Calculated properties

bare Ru(0001), reaction [C5H7O2]* + Ru(PhEt)(Et-chd) → [C5H7O2]Ru(PhEt)* + Et-chd (Ru(PhEt)(Et-chd) = (1-ethyl-1,4-cyclohexadiene)(ethylbenzene)ruthenium) at a full inhibitor layer of acetylacetone (enol) (bound by Hacac → C5H7O2* + ½ H2; 2.5 per nm²), 1.57 nm² cell by rev-vdW-DF2//r²SCAN+rVV10 (remark: not checked against measurements) -> reaction energy (from the separated reactants to the separated products) 1.34 eV
free pair of neutral nickel and mercury atoms, lowest-lying state found, classical elastic scattering, repulsive part of the interaction, Hg initially at rest, vs. Ni lab kinetic energy by scalar-relativistic r²SCAN (remark: not checked against measurements) -> nuclear stopping cross section (at 129 eV) 208 eV Å², nuclear stopping cross section (at 388 eV) 398 eV Å², nuclear stopping cross section (at 1293 eV) 748 eV Å², nuclear stopping cross section (at 3878 eV) 1260 eV Å²
gaseous Se(OH)(OEt)⁺, doublet, cation of: ethoxo(hydroxo)selenium by ωB97X-D3(BJ) -> shortest Se-O distance (center to ligand) 1.677 Å, longest Se-O distance (center to ligand) 1.726 Å, O-Se-O angle 100 degrees
molecular H<sub>2</sub> at an interstitial site in a-Ga-Zn-O (Ga:Zn atomic ratio 2:1) by HISS (remark: a learned potential made the glass; not checked against measurements) -> standard deviation over sites beside voids of the lowest single-hop barrier (charge 0, H2 moves to another place) 0.49 eV, standard deviation over sites beside voids of the lowest single-hop barrier (charge 0, from H2 to one H on metal and a hydroxyl) 0.29 eV
the gas-phase dissociation TaCl4(SMe)⁺ → TaCl4 + SMe⁺ by ωB97M-V//ωB97X-D3(BJ) (remark: not checked against measurements) -> dissociation energy at 0 K 3.03 eV
amorphous SiO2 with 4.1 OH per nm², reaction [C2F3O2]* + Mo(CO)6 → [C2F3O2]Mo(CO)5* + CO at a full inhibitor layer of CF3COOH (bound by CF3COOH + OH* → C2O2F3* + H2O; 3.4 per nm²), less one molecule per cell,, 1.45 nm² cell, gas at 10 Pa by transition-state theory on HSE06-D3(BJ)//r²SCAN+rVV10 (remark: not checked against measurements; an unconfirmed saddle; one patch of a glass that a learned potential made; the slab has a lower form; with estimated vibrations) -> log10 of the rate constant of the reaction from the adsorbed state in s⁻¹ (250 °C) -1.1
clean α-Al<sub>2</sub>O<sub>3</sub>(0001) slab, C atom (in C3H9Si; bonded to 3 H and Si; C-Si 1.90 Å) of the adsorbed product of the step SiMe3Cl → SiMe3* + Cl*, at a coverage of 0.73/nm² by HSE06 ΔSCF on r²SCAN+rVV10 geometries (remark: not checked against measurements; the product may have lower forms) -> core-level C 1s binding-energy shift (relative to C bonded to 3 H and Si in gaseous SiMe3Cl) -0.64 eV
the gas-phase dissociative electron attachment e⁻ + AlH2(NEt2) → AlH2 + NEt2⁻ by ωB97M-V//ωB97X-D3(BJ) (remark: not checked against measurements) -> thermochemical threshold energy at 0 K 3.39 eV
gaseous Ti(CH3O)Cl3 by ωB97X-D3(BJ) -> dipole moment 3.96 D
H-transfer step from adsorbed SiH<sub>3</sub> to the Mo(111) surface, SiH<sub>3</sub>* → SiH<sub>2</sub>* + H* by optB88-vdW//rev-vdW-DF2 (remark: not checked against measurements) -> reaction energy (each species adsorbed separately) -0.22 eV
ionizing collision of an electron with a free TeH(CF<sub>3</sub>) molecule producing Te(CF<sub>3</sub>) + H⁺ + 2e by PBE0-D3(BJ)//ωB97X-D3(BJ) (remark: not checked against measurements) -> thermochemical threshold energy at 0 K 16.32 eV
aqueous half-reaction [RuO4]⁻ + H2O + H⁺ + e⁻ ⇌ [RuO3(OH)(H2O)]⁻ by ωB97M-V/SMD//B3LYP-D4 with 12 explicit outer waters (remark: the method's mean absolute error on like measurements is 0.19 V) -> standard reduction potential vs SHE 1.65 V